We ran HISS on Hf6 In2 S1(111) surface [No. 225] (21.0 Å film) (remark: doubtful: it includes the strain energy of another functional's geometry) and found that its surface formation energy is 2.15 J m⁻².